According to PBE0-D3(BJ)//ωB97X-D3(BJ), the gas-phase dissociative electron attachment e⁻ + Zr(tBu)(OMe)3 → Zr(OMe)3⁻ + tBu (remark: not checked against measurements) has a thermodynamic threshold energy at 0 K of 2.25 eV.
According to r²SCAN-D4//ωB97X-D3(BJ), the gas-phase dissociative electron attachment e⁻ + W(CO)5(SMe2) → W(CO)4(SMe2)⁻ + CO (remark: not checked against measurements) has a thermodynamic threshold energy at 0 K of 0.33 eV.
According to CCSD(T)//ωB97X-D3(BJ), the gas-phase dissociative ionization e⁻ + CrO2Et2 → CrO2Et + C2H5⁺ + 2 e⁻ (remark: not checked against measurements; some of this molecule's thresholds have a large triples correction) has a thermodynamic threshold energy at 0 K of 10.20 eV.
According to CCSD(T)//ωB97X-D3(BJ), the gas-phase dissociative ionization e⁻ + YCl3(NCMe) → YCl3⁺ + MeCN + 2 e⁻ (NCMe: acetonitrile) (remark: not checked against measurements) has a thermodynamic threshold energy at 0 K of 12.09 eV.
At the PBE0-D3(BJ)//ωB97X-D3(BJ) level, the gas-phase dissociative electron attachment e⁻ + HfCl3(hmds) → HfCl2(hmds) + Cl⁻ (hmds: bis(trimethylsilyl)amido) (remark: not checked against measurements) shows a thermodynamic threshold energy at 0 K of 1.67 eV.
At the r²SCAN-D4//ωB97X-D3(BJ) level, the gas-phase dissociative electron attachment e⁻ + CrO2Et2 → CrO2Et + C2H5⁻ (remark: not checked against measurements; the double hybrid and the other functionals disagree) shows a thermodynamic threshold energy at 0 K of 2.40 eV.
At the ωB97M-V//ωB97X-D3(BJ) level, the gas-phase ion-pair formation e⁻ + Se(NHMe)(NEtMe) → Se(NHMe)⁻ + NEtMe⁺ (rearranged) + e⁻ (remark: not checked against measurements) shows a thermodynamic threshold energy at 0 K of 5.67 eV.
At the ωB97M-V//ωB97X-D3(BJ) level, the gas-phase dissociative ionization e⁻ + ScH(iPr)2 → Sc(iPr)2⁺ (rearranged) + H + 2 e⁻ (remark: not checked against measurements) shows a thermodynamic threshold energy at 0 K of 8.06 eV.
According to r²SCAN-D4//ωB97X-D3(BJ), the gas-phase ion-pair formation e⁻ + Hf(NMe2)3(OAc) → Hf(NMe2)2(OAc)⁺ + NMe2⁻ + e⁻ (remark: not checked against measurements) has a thermodynamic threshold energy at 0 K of 8.42 eV.
According to B2GP-PLYP-D3(BJ)//ωB97X-D3(BJ), the gas-phase dissociative ionization e⁻ + SbMe2(NEtMe) → SbMe(NEtMe)⁺ + CH3 + 2 e⁻ (remark: not checked against measurements) has a thermodynamic threshold energy at 0 K of 8.58 eV.
At the CCSD(T)//ωB97X-D3(BJ) level, the gas-phase ion-pair formation e⁻ + W(CO)3(NH3) → W(CO)2(NH3)⁻ + CO⁺ + e⁻ (remark: not checked against measurements) shows a thermodynamic threshold energy at 0 K of 15.87 eV.
At the B2GP-PLYP-D3(BJ)//ωB97X-D3(BJ) level, the gas-phase dissociative electron attachment e⁻ + YCp2(SH) → YCp(SH) + Cp⁻ (remark: not checked against measurements) shows a thermodynamic threshold energy at 0 K of 2.97 eV.
According to ωB97M-V//ωB97X-D3(BJ), the gas-phase ion-pair formation e⁻ + Mo(vtms)(CO)5 → Mo(vtms)(CO)4⁻ + CO⁺ + e⁻ (vtms: vinyltrimethylsilane) (remark: not checked against measurements) has a thermodynamic threshold energy at 0 K of 14.00 eV.
According to CCSD(T)//ωB97X-D3(BJ), the gas-phase dissociative ionization e⁻ + HfCl2(OMe)2 → HfCl(OMe)2 + Cl⁺ + 2 e⁻ (remark: not checked against measurements) has a thermodynamic threshold energy at 0 K of 18.22 eV.
According to ωB97M-V//ωB97X-D3(BJ), the gas-phase ion-pair formation e⁻ + Nb(O)H(OiPr)2 → Nb(O)H(OiPr)⁻ + OiPr⁺ (rearranged) + e⁻ (remark: not checked against measurements; a ground state's spin is unsure) has a thermodynamic threshold energy at 0 K of 9.32 eV.
At the r²SCAN-D4//ωB97X-D3(BJ) level, the gas-phase dissociative ionization e⁻ + MoCl5(OSiMe3) → MoCl4(OSiMe3)⁺ + Cl + 2 e⁻ (remark: not checked against measurements) shows a thermodynamic threshold energy at 0 K of 9.89 eV.
At the B2GP-PLYP-D3(BJ)//ωB97X-D3(BJ) level, the gas-phase ion-pair formation e⁻ + SiH2(SMe) → SiH2⁻ + SMe⁺ (rearranged) + e⁻ (remark: not checked against measurements) shows a thermodynamic threshold energy at 0 K of 9.64 eV.
At the B2GP-PLYP-D3(BJ)//ωB97X-D3(BJ) level, the gas-phase ion-pair formation e⁻ + VCl3(NEt2) → VCl2(NEt2)⁺ + Cl⁻ + e⁻ (remark: not checked against measurements; spin-contaminated; an electronic state is unsure) shows a thermodynamic threshold energy at 0 K of 7.73 eV.
At the PBE0-D3(BJ)//ωB97X-D3(BJ) level, the gas-phase dissociative electron attachment e⁻ + CoF(iPr-amd) → Co(iPr-amd)⁻ + F (iPr-amd: N,N'-diisopropylacetamidinato) (remark: not checked against measurements; a ground state's spin is unsure) shows a thermodynamic threshold energy at 0 K of 5.08 eV.
At the CCSD(T)//ωB97X-D3(BJ) level, the gas-phase dissociative ionization e⁻ + TiH(vinyl)3 → Ti(vinyl)3 + H⁺ + 2 e⁻ (remark: not checked against measurements; some of this molecule's thresholds have a large triples correction) shows a thermodynamic threshold energy at 0 K of 16.20 eV.
At the r²SCAN-D4//ωB97X-D3(BJ) level, the gas-phase dissociative ionization e⁻ + CoCp(CO)(SMe2) → Co(CO)(SMe2) + Cp⁺ + 2 e⁻ (remark: not checked against measurements; the double hybrid and the other functionals disagree; a ground state's spin is unsure) shows a thermodynamic threshold energy at 0 K of 11.58 eV.
At the CCSD(T)//ωB97X-D3(BJ) level, the gas-phase ion-pair formation e⁻ + SiMe3(nBu) → SiMe3⁻ + nBu⁺ (rearranged) + e⁻ (remark: not checked against measurements) shows a thermodynamic threshold energy at 0 K of 10.05 eV.
At the r²SCAN-D4//ωB97X-D3(BJ) level, the gas-phase dissociative ionization e⁻ + MgCp(NHtBu) → Mg(NHtBu)⁺ (rearranged) + Cp + 2 e⁻ (remark: not checked against measurements) shows a thermodynamic threshold energy at 0 K of 10.08 eV.
At the r²SCAN-D4//ωB97X-D3(BJ) level, the gas-phase ion-pair formation e⁻ + TiPh(OMe)3 → TiPh(OMe)2⁺ (rearranged) + OCH3⁻ + e⁻ (remark: not checked against measurements) shows a thermodynamic threshold energy at 0 K of 9.00 eV.
According to r²SCAN-D4//ωB97X-D3(BJ), the gas-phase dissociative ionization e⁻ + Co(NH2)(cod) → Co(cod) + NH2⁺ + 2 e⁻ (cod: 1,5-cyclooctadiene) (remark: not checked against measurements) has a thermodynamic threshold energy at 0 K of 14.13 eV.
At the B2GP-PLYP-D3(BJ)//ωB97X-D3(BJ) level, the gas-phase EI fragmentation pathway Cr(C$_{2}$H$_{4}$)(CO)$_{4}$ + e⁻ → [Cr(C$_{2}$H$_{4}$)(CO)$_{3}$]⁺ + CO + 2e⁻ (remark: not checked against measurements; a ground state's spin is unsure) shows a thermodynamic threshold energy at 0 K of 9.35 eV.
At the CCSD(T)//ωB97X-D3(BJ) level, the gas-phase dissociative electron attachment e⁻ + SeCl(OSiMe3) → Se(OSiMe3)⁻ + Cl (remark: not checked against measurements) shows a thermodynamic threshold energy at 0 K of 0.53 eV.
According to B2GP-PLYP-D3(BJ)//ωB97X-D3(BJ), the gas-phase dissociative ionization e⁻ + GeH(NMe2) → GeH + NMe2⁺ (rearranged) + 2 e⁻ (remark: not checked against measurements) has a thermodynamic threshold energy at 0 K of 9.13 eV.
According to ωB97M-V//ωB97X-D3(BJ), the gas-phase EI fragmentation pathway Cr(CO)$_{4}$(NH$_{3}$) + e⁻ → [Cr(CO)$_{4}$]⁺ + NH$_{3}$ + 2e⁻ (remark: not checked against measurements; far from the other functionals; a ground state's spin is unsure) has a thermodynamic threshold energy at 0 K of 7.53 eV.
At the CCSD(T)//ωB97X-D3(BJ) level, the gas-phase dissociative electron attachment e⁻ + ZnMe(SiMe3) → ZnMe + SiMe3⁻ (remark: not checked against measurements) shows a thermodynamic threshold energy at 0 K of 2.10 eV.
According to PBE0-D3(BJ)//ωB97X-D3(BJ), the gas-phase dissociative ionization e⁻ + VEt3(OH) → VEt3 + OH⁺ + 2 e⁻ (remark: not checked against measurements) has a thermodynamic threshold energy at 0 K of 17.19 eV.
According to r²SCAN-D4//ωB97X-D3(BJ), the gas-phase dissociative ionization e⁻ + GeH3(SMe) → GeH3 + SMe⁺ (rearranged) + 2 e⁻ (remark: not checked against measurements) has a thermodynamic threshold energy at 0 K of 11.00 eV.